| compound | method | remark | Mn–V pair migration energy (Ir sites) [eV] |
|---|---|---|---|
| Mn diffusion in fcc Ir (bulk) | r²SCAN | this method missed its lab check | 2.65 |